DFT results

When the reaction Sn-O-H* + HfCl4 → Sn-O-HfCl3* + HCl (next cycle's ligand exchange; following O-H* + SnCl4 → O-SnCl3* + HCl and then O-SnCl3* + H2O → O-SnCl2(OH)* + HCl and then O-SnCl2(OH)* + H2O → O-SnCl(OH)2* + HCl and then O-SnCl(OH)2* + H2O → O-Sn(OH)3* + HCl; the grafted Sn is bonded to one O and one OH of the surface) on OH-terminated α-cristobalite SiO2(101), 4.9 single SiOH/nm² (A = 1.63 nm² per surface cell) is calculated with r²SCAN+rVV10, the Bader charge of the reacting O atom at the transition state is -1.27 e, the Bader charge of the reacting H atom at the transition state is 0.39 e, the Bader charge of the reacting Hf atom at the transition state is 2.55 e and the Bader charge of the reacting Cl atom at the transition state is -0.36 e.